* oxygen-containing Σ = 13 (510)[001] symmetrical tilt boundary in body-centred cubic Mo, solute coverage of 1.32 nm⁻²: DFT-PBEsol (remark: the same calculation in r2SCAN missed its lab check) segregation energy from its most stable site in bulk Mo (negative if bound) (most stable site) -2.52 eV